Calculated properties

Calculations on trigonal ZnMg5Se2Te4 (P3m1) with PBEsol yield an electron band mass of 0.15 mₑ.